DFT results

formula  space group  system  functional  result
Li2IrN  Immm  -  r2SCAN  net spin moment 0.00 μ_B/atom
Al3AsS3  Pmm2  -  r2SCAN  crystal density 2.66 g/cm³; decomposition energy (negative if stable) 25 meV atom⁻¹; E_coh per atom 4.26 eV atom⁻¹
NaPr2Br6  P-3  -  r²SCAN+rVV10  atomic volume 27.9 Å3/atom
Al2TeSe4  I4/m  -  HSE06  calculated band gap 2.19 eV
ordered AgI0.75Br0.25  Pm-3m  gap: HSE06, wavelength: 589, thickness: 500  r²SCAN+rVV10 with independent particles and HSE06's gap, at 589 nm  sub-direct-gap refractive index n(589 nm) 2.60; birefringence Δn at 589 nm for a photon energy below the direct gap 0.000
chalcopyrite TlCuSe2  -  -  r2SCAN  net spin moment 0.00 μ_B/atom
MgCd7O8  P3m1  -  a switching path (energies and Berry phases in r²SCAN)  intrinsic coercive electric field E_c 9.6 MV/cm
Ba2AsH  P-3m1  -  r2SCAN  formation enthalpy -0.95 eV atom⁻¹
RbSb4O6Cl  P6/mmm  -  r²SCAN, of the electrons alone, at long wavelengths  birefringence 0.289; optical index n 1.888
NiPd4GaSn2  I4/mcm  -  r2SCAN  atomic volume 15.8 Å3/atom
BaMg2  P6_3/mmc  -  r2SCAN  intrinsic resistivity at 300 K 55.9 uOhm cm
BaRhSi  Pnma  -  r2SCAN  Q_LSP (−ε′/ε″) at 633 nm 0.00; reflectance (633 nm) 42 %; luminous transmittance in daylight (10 nm film) 43 %; polarised reflectance contrast ΔR at 633 nm 23 points; mean imaginary relative permittivity ε″ due to interband transitions in the 800–2500 nm range 20.4; average C_abs/V of a small sphere in water (λ = 700–1350 nm) 6.8 μm² per μm³
RaBe3O4  P-62c  -  r2SCAN  formation enthalpy -2.85 eV atom⁻¹
NbMo2Al  P42/mmc  -  r2SCAN  formation enthalpy -0.26 eV atom⁻¹
NaGeAsTe3  P3m1  -  r2SCAN  ε_∞ 25.15
CoSiP3  P2_1  -  r2SCAN  net spin moment 0.00 μ_B/atom
LiMgNiBe3  R3m  -  r2SCAN  net spin moment 0.00 μ_B/atom
Bi2TeCl  R-3m  -  r²SCAN+rVV10  atomic volume 34.1 Å3/atom
PdSbPo  R3  -  r²SCAN with spin-orbit coupling  Fermi-surface-averaged spin splitting in r²SCAN 107 meV
antiperovskite La3InN  Pm-3m  -  r2SCAN  phonon-limited resistivity at room temperature along the most conductive direction (r2SCAN) 40.15 uOhm cm; maximum-to-minimum directional resistivity ratio from the r²SCAN functional 1; Ziman resistivity ρ_e-ph at T = 77 K (r²SCAN) 6.85 uOhm cm; temperature coefficient of resistivity (TCR) due to electron-phonon scattering at room temperature, calculated with r2SCAN 0.37 % per K; Drude relaxation time at room temperature 12.8 fs; plasma energy ħω_p (r2SCAN) 3.08 eV
LuNiCd5  C2/m  -  r2SCAN  net spin moment 0.00 μ_B/atom
KMgBi  P4/nmm  -  r²SCAN+rVV10  electron density-of-states effective mass 0.10 m0; minimum directional electron effective mass 0.10 m0; effective electron mass m_n* in the direction of largest mass 0.12 m0; energy of the next band above the CBM at the same k-point, relative to the CBM 0.63 eV; density of states effective mass of holes m_dh 3.76 m0; effective hole mass m_h* along the direction of smallest mass 0.35 m0
Mn8Be3B6  Cmmm  -  r2SCAN  atomic volume 9.0 Å3/atom
TaOCl3  Immm  -  r²SCAN+rVV10  crystal density 4.25 g/cm³; decomposition energy (negative if stable) 10 meV atom⁻¹; E_coh per atom 5.10 eV atom⁻¹